- Ta at the Σ7 symmetric tilt GB with (321) boundary plane and [-111] rotation axis in fcc Rh, one solute atom per 0.81 nm²: r2SCAN meta-GGA (remark: this method missed its lab check) segregation energy from a substitutional site in bulk Rh (negative if bound) (most stable site) -0.06 eV
- Ti segregant at the N-terminated Rh(111)/WC-type TaN(0001) coincidence interface, substituting on the most open Rh site, one solute atom per 1.00 nm², matched at 16:13 surface cells, rotated by 13.9°, TaN strained by 1.5% and 1.5%: r2SCAN meta-GGA (remark: not checked against measurements; an idealized interface, with no sites tried inside the TaN) segregation energy from a substitutional site in bulk Rh (negative if bound) -0.11 eV
- interfacial Al in the Rh(111)/two-layer graphene coincidence supercell, one solute atom per 0.81 nm², matched at 13:16 surface cells, rotated by 13.9°, graphene strained by -1.6% and -1.6%: r2SCAN+rVV10 (remark: not checked against measurements; an idealized interface, with no sites tried inside the graphene) segregation energy from a substitutional site in bulk Rh (negative if bound) (most stable site) -0.33 eV
- molybdenum segregated at the Rh(111)∥N-terminated wz-AlN(000-1) coincidence interface, one solute atom per 0.75 nm², matched at 4:3 surface cells, rotated by 30°, AlN strained by -0.1% and -0.1%: GGA-PBEsol (remark: not checked against measurements; an idealized interface, with no sites tried inside the AlN) segregation energy from a substitutional site in bulk Rh (negative if bound) (most stable site) -0.25 eV